r2SCAN+rVV10 gives a surface Ta atom (bonded to H and 10 Ta; level with the adsorbate-free surface's top heavy atom; one of 2 alike) beside the adsorbed product of the step SiHMe3 → SiMe3* + H* on clean Ta(110) surface (coverage 0.81 per nm²) (remark: the product may have lower forms) a bond length Ta-H of 1.98 Å, a shortest bond length Ta-Ta of 2.77 Å and a longest bond length Ta-Ta of 3.29 Å.